DFT results

Compound & Space group & Case & Theory & Result \\
\hline
zirconium orthogermanate & I-4m2 & at 4 GPa & GGA-PBEsol & electron effective mass 0.60 mₑ \\
Ba2ZnSeO6 & Fm-3m & - & MACE-MPA-0 (machine-learned potential) & Hill shear modulus 41.83 GPa; Young's modulus (Voigt–Reuss–Hill average) 111.0 GPa; elastic stiffness c11 124.9 GPa; elastic stiffness c12 97.20 GPa; elastic stiffness c44 83.92 GPa; Hill-averaged Poisson ratio 0.326 \\